HSE gives Zn substituting for Mg in BaMgF4 [Cmc21] (1 in 4) a ΔE_sub of 3.52 eV.